DFT results

- RhSb3S8 in No. 166: LDA near-Fermi-level density of states (DOS, window half-width ≈ 0.4 eV) 0.423 states/eV per atom
- ruthenium(III) iodide in No. 162, V_I⁰, calculated in a cell of 24 atoms: PBEsol near-Fermi-level density of states (DOS, window half-width ≈ 0.4 eV) 1.031 states/eV per atom, total spin magnetic moment of the cell 0.000 μB, highest spin moment of any atom 0.000 μB